KSeO2F in No. 11 / GGA-PBEsol / formation energy per atom -1.58 eV atom⁻¹
SrMoSe3 in No. 221 / r²SCAN / formation energy per atom -0.85 eV atom⁻¹
Mn2Zr2CSn2 in No. 139 / MS0 (remark: doubtful: it includes the strain energy of another functional's geometry) / formation energy per atom -0.44 eV atom⁻¹
Mg2Ta3O8 in No. 12 / LDA / formation energy per atom -2.98 eV atom⁻¹
MgRuO4 in I41/a / GGA-PBEsol (remark: doubtful) / formation energy per atom -1.38 eV atom⁻¹
Ta5Al in No. 12 / HSE / formation energy per atom -0.11 eV atom⁻¹
YLu2Au3 in P4/mmm / OFR2 / formation energy per atom -0.88 eV atom⁻¹
PbMg5Se6 in No. 12 / r²SCAN / formation energy per atom -1.29 eV atom⁻¹